P42/nmc-phase HfO2 with 6.25% Gd and 3.12% Si cation substitution, compensated by vacancies on 1.56% of the O sites, stress-free, Hf29Gd2SiO63 SQS supercell, one configuration
functional: r²SCAN+rVV10
remark: the tetragonal cell is distorted, and is tetragonal only on average; the atoms moved further after the cell was relaxed, which leaves some stress
average volume per cation: 33.15 Å3

amorphous indium gallium zinc oxide with an atomic ratio of In:Ga:Zn = 1:2:1, Zn atom (bonded to 4 O; 3.41 Å from the defect) at an O vacancy (charge 0; the missing O was bonded to 3 Ga; nearest metals Ga at 1.6 Å, Ga at 1.6 Å, Ga at 2.4 Å, Ga at 3.2 Å and Zn at 3.4 Å)
functional: DFT-r2SCAN
remark: not checked against measurements; a learned potential made the glass; with the core hole its sign may differ
initial-state Zn 1s binding energy relative to the average for zinc in the defect-free film: -0.01 eV
Zn 1s binding energy shift without final-state effects, relative to the same atom in the absence of the defect: 0.00 eV

bare Ir(111) following sulfur adsorption, 1.3 × 10¹⁴ cm⁻² S added, reaction H2S(g) → S(surface) + H2(g), surface area of 0.76 nm² per cell
functional: RPBE//r²SCAN+rVV10
remark: r2SCAN+rVV10 missed its lab check
mean energy of reaction for building up this coverage from zero: -1.81 eV

gas-phase electron-impact dissociative ionization SiF2ClI + e⁻ → Cl⁺ + SiF2I + 2e⁻
functional: PBE0-D3(BJ)//ωB97X-D3(BJ)
remark: not checked against measurements
Eth (thermochemical, 0 K): 17.63 eV

CH3C(N)CHO adsorbed on Cu(111)
functional: rev-vdW-DF2
remark: this method missed its lab check
formation energy relative to CH4(g), NH3(g), H2O(g) and H2(g): 4.16 eV

polar o-Hf0.5Zr0.5O2 with 9.38% of the cations replaced by Ti, stress-free, one SQS (Zr15Hf14Ti3O64), homogeneous switching, polar layers become spacers and spacers become polar
functional: r²SCAN+rVV10
remark: not checked against measurements
energy offset of the reversed-polarization state from the starting state, without dopant migration: 0.7 meV per formula unit
spontaneous polarization Ps (half the switched charge along c): 50.7 μC cm⁻²

RhF3(ads) → RhF2(ads) + F(ads) on the Rh(111) surface
functional: RPBE//rev-vdW-DF2
remark: this method puts whole depositions too far uphill
reaction energy with each species adsorbed separately: 0.10 eV

InGaZnO4 with an amorphous structure, H atom (of a hydroxyl; nearest O at 0.969 and 2.14 Å; its O has Ga at 1.98 Å (which has 5 O), In at 2.20 Å (6 O), Zn at 2.30 Å (5 O)) at interstitial H (charge +1; as a hydroxyl; nearest metals Zn at 2.5 Å, Ga at 2.5 Å, In at 2.6 Å, Zn at 2.6 Å and In at 2.9 Å)
functional: LAK on r²SCAN geometries
remark: such values missed their lab check, which had only other elements; a learned potential made the glass; includes a lasting rearrangement of the glass
²H NMR quadrupolar coupling parameter C_Q: 0.288 MHz
η (EFG): 0.03

aqueous cleavage of the Si-O bond of SiF2-O in the ring SiF2O(SiH2O)3 (a cluster model of SiO2) by F⁻, microsolvated by 3 extra waters, 1 mol/L etchant, associative route
functional: r²SCAN-D4/SMD//B3LYP-D4
remark: this method missed its lab check
maximum Gibbs energy rise from the reactants or any minimum to a later transition state at 25 °C: 37.5 kJ/mol
common logarithm of the transition-state theory (TST) rate per bond per second in 1 molar etchant at 25 °C: 6.2

Ru (P63/mmc), free-standing 0.47 nm diameter [10-10] nanowire, 6 atoms per repeat
functional: PBEsol on rescaled r²SCAN geometries
maximum atomic magnetic moment: 0.69 μB
min. on-site moment μ_min (negative if antiparallel to μ_max): 0.05 μB
Σμ_i over all atoms in the 6-atom cell: 2.86 μB

a-GaZnO (Ga:Zn = 1:5), O atom (bonded to 1 Ga and 3 Zn at 1.86 to 2.22 Å), pristine, quenched model 2
functional: r²SCAN with semicore states
remark: such values missed their lab check; a learned potential made the glass
C_Q (e²qQ/h) of ¹⁷O: 3.48 MHz

HfO2 (polar orthorhombic, Pca2_1) co-doped with Gd on 6.25% and Ti on 3.12% of cation sites, with charge-compensating vacancies on 1.56% of the O sublattice, stress-free, Hf29Gd2TiO63 SQS supercell, one configuration
functional: DFT-r2SCAN
remark: not checked against measurements
tr(ε∞)/3: 4.71

gas-phase dissociative ionization e⁻ + SiMe(OEt)3 → Si(OEt)3 + CH3⁺ + 2 e⁻
functional: PBE0-D3(BJ)//ωB97X-D3(BJ)
remark: not checked against measurements
Eth (thermochemical, 0 K): 13.98 eV

Cu2CaSi2 (No. 139), cell and coordinates from the r²SCAN meta-GGA
functional: HSE06 + Boltzmann transport with a constant mean free path
remark: not checked against measurements
orbital MR (B ⊥ I, Bλ = 100 T nm, three-axis average): 0.48 %
orbital MR (B ⊥ I, Bλ = 1000 T nm, three-axis average): 19 %
longitudinal orbital magnetoresistance Δρ/ρ at Bℓ = 100 T nm, averaged over three axes: 0.20 %
longitudinal orbital magnetoresistance Δρ/ρ at Bℓ = 1000 T nm, averaged over three axes: 9.1 %

gaseous triethoxyarsine (As(OEt)3), C atom (bonded to 2 H, O and C; one of 3 alike), one molecule in free space
functional: r²SCAN on r²SCAN+rVV10 geometries
Bader effective charge of carbon in the ground state: 0.51 e
q_Bader(C) with the core hole (hole charge included): -0.57 e
full span of initial-state C 1s XPS shifts within the set of like atoms (highest − lowest): 0.27 eV

aqueous conversion of [Zn(CH3O3S)(H2O)5]⁺ (octahedral, singlet, ligand bound by 1 sulfuryl O) to [Zn(CH3O3S)(H2O)4]⁺ (trigonal bipyramidal, singlet, ligand bound by 1 sulfuryl O), balanced by liquid water; ligand, in any protonation state: methanesulfonate
functional: LC-ωPBE-D3(BJ)/SMD//B3LYP-D4 with no outer waters
remark: not checked against measurements
standard free energy change ΔG° at 25 °C: 4.3 kJ/mol